DFT results

tetragonal Sr2MgWO6 in I4/m, gap: own, wavelength: 532, thickness: 500 / DFT-r2SCAN / calculated EP at the smallest direct gap: 0.00 eV